{"compound": "hexagonal GaN", "system": "oxygen incorporated on the nitrogen sublattice complexed with scandium incorporated on the gallium sublattice, charge-state-specific ground-state geometry", "method": "HSE", "remark": "not checked against measurements", "relaxation volume (charge state +1, electron reservoir at the VBM) [Å³]": 5.8, "Ω_rel for q = +1 with EF at the conduction-band minimum [Å³]": 11.9, "slope of defect formation energy vs. (001) biaxial tensile strain, charge state +1, Fermi level at VBM [meV/%]": -172, "rate of change of the formation energy with uniaxial-stress tensile strain along [100], q = +1, Fermi energy at the valence band edge, lowest value over orientations [meV/%]": -64, "formation energy change per unit tensile strain under [100] uniaxial stress, highest value over orientations, q = +1, EF at the valence band maximum [meV/%]": -48}
{"compound": "ferroelectric orthorhombic HfO2", "system": "scandium incorporated on the hafnium sublattice complexed with a vacancy on the oxygen sublattice, charge-state-specific ground-state geometry", "method": "DD-r²SCAN", "remark": "not checked against measurements", "relaxation volume in charge state 0 [Å³]": -0.6}